First-principles data

Compound, Symmetry, Theory, Calculated band-gap energy [eV]
CrF₆ (chromium hexafluoride), R3̄, HSE06, 3.39